Calculated properties

## TaMnFeSn (F-43m)
PET-OMat-S (machine-learned potential) results
enthalpy of formation: -0.11 eV atom⁻¹

## CoNi$_4$ (I4/m)
PBEsol+DMFT results
largest long-lived d-shell local moment in the paramagnetic state: 1.308 μB
largest unscreened (instantaneous) d-shell local moment: 1.761 μB
mass enhancement m*/m: 2.711

## Sc$_2$O (110) (I4$_1$/amd), 10.8 Å film
HSE12s results
calculated band gap E$_g$: 0.00 eV

## Ag$_2$AsS$_3$ (Cm), Cl atom occupying a S lattice site (next to 2 Ag and 2 As), 1 in 15
r2SCAN+SOC results
density of states within about 0.4 eV of the Fermi energy: 0.007 states/eV per atom

## Ge$_2$Si$_3$C$_5$ (P1), Bi atom occupying a Ge lattice site (next to 1 C), 1 in 8
r2SCAN+SOC results
density of states within about 0.4 eV of the Fermi energy: 0.140 states/eV per atom

## MgSn$_2$As$_2$ (11-20) (R-3m), 6.1 Å film
GGA-PBEsol results
surface energy γ: 0.63 J m⁻²

## LaVOSe$_2$ (C2/m)
PBEsol+DMFT results
largest long-lived d-shell local moment in the paramagnetic state: 2.258 μB
largest unscreened (instantaneous) d-shell local moment: 2.581 μB

## Y$_4$ZrSi$_3$ (P-31m), vanadium atom occupying a Zr lattice site, 1 in 4
r2SCAN meta-GGA results
lattice constant a: 8.301 Å
unit cell dimension c: 6.172 Å
average distance from the dopant site to its 8 nearest neighbors: 2.808 Å
relative change in volume per atom: -1.858 %